First-principles data

compound	symmetry	theory	remark	magnetic moment [μB per atom]
Ti-Re-Ag-Cd compound Ti₃Re₂AgCd	Cmmm, No. 65	revTPSS	-	0.00
As3 Nd4 Se1	I4/mmm, No. 139	r²SCAN+rVV10	4f moments left out	0.00
silver bromide AgBr	Cmcm, No. 63	rev-vdW-DF2	-	0.00
magnesium titanium nitride MgTi₃N₄	Cmmm, No. 65	DFT-r2SCAN	-	0.00
Ba1 La1 Os2 S1 Sn1 Zr3	P4/nmm, No. 129	DFT-r2SCAN	the magnetic order is undecided	0.01
NiAs-type IrTe	-	DFT-r2SCAN	-	0.00
barium cobalt phosphide BaCo₂P₂	I4/mmm, No. 139	DFT-r2SCAN	the magnetic order is undecided	0.21
GaAlN2	Pna21	r²SCAN+rVV10	-	0.00